rhombohedral La3Ni6Rh2Pt (space group R-3m, #166) | DFT (r2SCAN) | Ni spin moment magnitude (with SOC) 0.34 Bohr magnetons | Rh spin moment magnitude (with SOC) 0.43 Bohr magnetons | spin contribution to the total magnetic moment with SOC 2.30 μB per formula unit
triclinic MnV2TeO7 (space group P-1, #2) | r2SCAN+U | Mn spin moment magnitude (with SOC) 4.11 Bohr magnetons | V spin moment magnitude (with SOC) 0.81 Bohr magnetons | spin contribution to the total magnetic moment with SOC 7.00 μB per formula unit
HfTaMn (space group Imma) | DFT (r2SCAN) | Hf spin moment magnitude (with SOC) 0.38 Bohr magnetons | Ta spin moment magnitude (with SOC) 0.41 Bohr magnetons | Mn spin moment magnitude (with SOC) 2.10 Bohr magnetons | spin contribution to the total magnetic moment with SOC 0.71 μB per formula unit
tetragonal Hf2MnCu (space group P4/mmm, #123) | DFT (r2SCAN) | Hf spin moment magnitude (with SOC) 0.36 Bohr magnetons | Mn spin moment magnitude (with SOC) 3.32 Bohr magnetons | spin contribution to the total magnetic moment with SOC 1.97 μB per formula unit
monoclinic Sc2HfIn (space group P21/m, #11) | DFT (r2SCAN) | Hf spin moment magnitude (with SOC) 0.35 Bohr magnetons | spin contribution to the total magnetic moment with SOC 1.07 μB per formula unit
monoclinic Ac2FeRhO6 (space group P21/c, #14) | r2SCAN+U | Fe spin moment magnitude (with SOC) 3.91 Bohr magnetons
monoclinic Tl3La2NpSe6 (space group C2/m, #12) | r2SCAN+rVV10 | Np spin moment magnitude (with SOC) 3.56 Bohr magnetons
monoclinic Eu2Os2Si2B (space group C2/m, #12) | DFT (r2SCAN) | Eu spin moment magnitude (with SOC) 6.57 Bohr magnetons